[PBEsol+U] CaRuO4 in I41, #80, neutral Cu interstitial, simulation box of 24 atoms: net μ_spin per cell = 0.997 μ_B, largest single-site spin moment (m_max) = 0.905 μ_B